LAK on r2SCAN geometries run on amorphous InGaZnO4 of low density (5.53 g/cm³), Ga atom (bonded to 4 O; 2.94 Å from the defect) at interstitial H (charge -1; as H on metal; nearest metals In at 1.7 Å, Ga at 2.9 Å, In at 2.9 Å, Ga at 3.4 Å and Ga at 3.5 Å) (remark: such values missed their lab check; a learned potential made the glass; usually not the lowest form at this charge; includes a lasting rearrangement of the glass) finished: C_Q (e²qQ/h) of ⁷¹Ga = 17.6 MHz